Crystal	Space group	System	Theory	Remark	Result
trigonal Y2CF2	P-3m1, no. 164	-	r²SCAN	-	optical dielectric constant calculated with r2SCAN 6.11
monoclinic Sr2CuTaO6	C2/m, no. 12	-	r²SCAN+U with independent particles and r²SCAN+U's gap, where absorption reaches 1 per μm	by direct transitions alone, 0.13 eV above the indirect gap	photon energy at which the absorption coefficient reaches 1 μm⁻¹ 1.40 eV
WC-type vanadium mononitride	-	-	anisotropic Eliashberg theory in r²SCAN	-	r2SCAN superconducting critical temperature from the anisotropic Eliashberg equations with any spin–orbit coupling (SOC) correction applied 0.0 K
Ga4SbAs3	P-43m	(110) surface	r²SCAN+rVV10	-	surface energy per unit area 0.77 J/m2